DFT results

- potassium perchromate (I4̄2m): HSE06 calculated energy gap 3.9 eV
- La₅CoIn₂ (Pbam): r2SCAN NN La–Co separation 2.53 angstrom, NN La–In separation 3.31 angstrom
- Mg₈In₂Ga (C2/m): r2SCAN D(EF) 0.36 per eV per atom
- La₃IrAu₂ (C2/m): r2SCAN average volume per atom 29 Å3/atom